{"formula": "film of W2B (101) on ZnTe (110)", "xc": "r²SCAN+rVV10", "remark": "this method failed a lab check: work of separation", "work of separation [J/m²]": 1.99}
{"formula": "P42/mnm MnF2(101) on P-3m1 Ba5Ta4O15(0001)", "xc": "r²SCAN+rVV10", "work of separation [J/m²]": 0.56, "shortest distance across [Å]": 2.64, "interface dipole [eV]": 1.29}
{"formula": "film of As2Te3 (100) on LiH (100)", "xc": "r²SCAN+rVV10", "work of separation [J/m²]": 0.17, "shortest distance across [Å]": 3.06, "interface dipole [eV]": 0.27}
{"formula": "interface between Au (111) and MgAl2O4 (001) (spinel type)", "xc": "r²SCAN+rVV10", "spacing [Å]": 2.64}
{"formula": "film of La2SiO5 (010) on IrO2 (110)", "xc": "r²SCAN+rVV10", "remark": "this method missed its lab check", "static permittivity of the film along the normal": 14.7}
{"formula": "interface between CuAu (101) and GaN (11−20) (wurtzite type)", "xc": "r²SCAN+rVV10", "remark": "this method failed its lab check", "work of separation [J/m²]": 1.50, "work of adhesion (at most twice the metal's surface energy) [J/m²]": 1.50, "contact angle [degrees]": 86}
{"formula": "Sc4C3 (110) on GeSe (100)", "xc": "r²SCAN+rVV10 with HSE06 band edges", "valence offset (film less substrate) [eV]": 1.23, "conduction offset (film less substrate) [eV]": 0.87}
{"formula": "AlGaN2 (10-10)–Ga interface", "xc": "r²SCAN with HSE06 band edges", "remark": "this method failed its lab check", "electron barrier [eV]": 1.49, "hole barrier [eV]": 2.70}
{"formula": "Pmmn Cu3Sn(001) on P6/mmm CoSn(10-10)", "xc": "r²SCAN+rVV10", "work of separation [J/m²]": 2.59, "shortest distance across [Å]": 2.59, "contact potential [eV]": 0.34}
{"formula": "film of SrHCl (001) on ZnIn2Se4 (100)", "xc": "r²SCAN+rVV10", "work of separation [J/m²]": 0.19, "shortest distance across [Å]": 3.40, "interface dipole [eV]": 0.16}
{"formula": "MoTeS/HfSeS vdW heterojunction", "xc": "HSE06 with r²SCAN's spin-orbit shift", "theoretical lower sheet's gap [eV]": 1.411, "theoretical upper sheet's gap [eV]": 1.490}
{"formula": "ZnO (10-10)–CaSi interface", "xc": "r²SCAN", "interface energy [J/m²]": -2.26}